First-principles data

At the r²SCAN level, Sn2PdRuTa2 (I-42d) shows a m_e* of 0.89 mₑ.

At the r²SCAN level, Cr2K3RbO8 (P-3m1) shows a size of the Cr NMR quadrupolar coupling C_Q of 2.61 MHz and a highest zero-field quadrupole resonance frequency of the Cr nuclei of 1.31 MHz.

According to r2SCAN+rVV10, IrRhSr2Ge2 (Ibam) has a calculated band gap including spin-orbit coupling of 0.00 eV.

According to r2SCAN+U, quadruple perovskite ThMn4Cu3O12 has a nearest-neighbour bond length d(Mn–O) of 1.95 angstrom, a nearest-neighbour bond length d(Cu–O) of 1.98 angstrom and a nearest-neighbour bond length d(Th–O) of 2.55 angstrom.

According to r²SCAN, CuPt2Se4 (Fd-3m) has a V_zz(Cu) of 0.00 ×10²¹ V/m², a V_zz(Se) of -2.74 ×10²¹ V/m² and an EFG asymmetry (Se) of 0.00.

According to r²SCAN, Sn4Th3Li4 (Immm) has a shortest Li–Li distance of 2.68 angstrom, a nearest-neighbour bond length d(Li–Sn) of 2.75 angstrom, a nearest-neighbour bond length d(Th–Sn) of 3.20 angstrom and a nearest-neighbour bond length d(Li–Th) of 3.35 angstrom.

According to r2SCAN+rVV10, ScYC (P21/m) has an average Bader charge of Y of 1.01 e, an average Bader charge of Sc of 1.41 e and an average Bader charge of C of -2.42 e.

At the r²SCAN level, PdTc3 (P63/mmc) shows a calculated band gap of 0.00 eV.